[r2SCAN + spin-orbit coupling] Ba2Mg2CuP3 [P63/mmc]: valence spin splitting = 0.00 meV, valence spin splitting coefficient α = 0.00 eV Å, conduction spin splitting = 0.00 meV, conduction spin splitting coefficient α = 0.00 eV Å
[r2SCAN] LaO₈Pu₂U [No. 47]: formation energy = -3.6 eV/atom
[r2SCAN] N₄TaZr₃ [No. 166]: mean Bader charge (Zr) = 1.95 e, mean Bader charge (Ta) = 2.00 e, mean Bader charge (N) = -1.96 e
[r2SCAN] Rb₂HPO₄·2H₂O [No. 14]: r2SCAN gap without the coupling = 5.48 eV
[r2SCAN+rVV10] C7H8N2O3 [Pnma]: distance to the next valence band = 0.00 eV
[r2SCAN] La3NiAl4 [Pmmn]: formation energy = -0.5 eV/atom
[r2SCAN+rVV10] CaLaSb₄Y₂ [No. 10]: absorption of a small sphere in water (400 to 700 nm) = 14 μm²/μm³, absorption of a small sphere in water (700 to 1350 nm) = 9.7 μm²/μm³
[r2SCAN] B₂Ru₅W₂Zn [No. 127]: formation energy = -0.2 eV/atom
[r2SCAN] Na3Tl2InO6 [C2/m]: hole mass (along b) = 2.6 m_e, hole mass (along a) = 3.2 m_e, hole mass (normal to the ab plane) = 11 m_e
[r2SCAN+rVV10] Br₄Cl₃Sc₃Se [No. 156]: field gradient Vzz (Cl) = -6.88 ×10²¹ V/m², field gradient's asymmetry (Cl) = 0.33, quadrupole coupling size (Cl) = 13.6 MHz, highest NQR line (Cl) = 6.92 MHz
[r2SCAN+rVV10] C12H15N3O [P-1]: shear modulus = 5.7 GPa, Young's modulus = 14.9 GPa, Poisson ratio = 0.30, density = 1.36 g/cm³, hydrostatic bulk modulus = 11.9 GPa, universal anisotropy index = 1.7
[r2SCAN] AlBa₂Si [No. 11]: electrons per atom (filled shells, Ba 5p) = 6.0, band centre from the Fermi level (filled shells, Ba 5p) = -14.11 eV, electrons per atom (filled shells, Al 3p) = 2.7, band centre from the Fermi level (filled shells, Al 3p) = -1.95 eV, electrons per atom (filled shells, Si 3p) = 3.7, band centre from the Fermi level (filled shells, Si 3p) = -1.81 eV
[r2SCAN] ternary skutterudite Ge₃Rh₂Se₃: electrons per atom (filled shells, Se 4p) = 4.3, band centre from the valence band top (filled shells, Se 4p) = -3.97 eV
[r2SCAN] La₃Si₄ [No. 71]: electrons per atom (filled shells, La 5d) = 2.3, band centre from the Fermi level (filled shells, La 5d) = -2.12 eV, electrons per atom (filled shells, La 4f) = 0.2, band centre from the Fermi level (filled shells, La 4f) = -1.63 eV, electrons per atom (filled shells, Si 3p) = 2.8, band centre from the Fermi level (filled shells, Si 3p) = -3.34 eV
[r2SCAN+U shifted to the HSE06 gap] F₆MgV [No. 5]: refractive index at 589 nm (at 25° from a) = 1.58, refractive index at 589 nm (along b) = 1.60, refractive index at 589 nm (at 24° from c) = 1.62
[r2SCAN+U+rVV10] CsBe2VCl8 [R-3]: electrons per atom (filled shells, Cs 5p) = 6.0, band centre from the valence band top (filled shells, Cs 5p) = -5.88 eV, electrons per atom (filled shells, V 3d) = 3.4, band centre from the valence band top (filled shells, V 3d) = -1.89 eV, electrons per atom (filled shells, Cl 3p) = 5.4, band centre from the valence band top (filled shells, Cl 3p) = -2.13 eV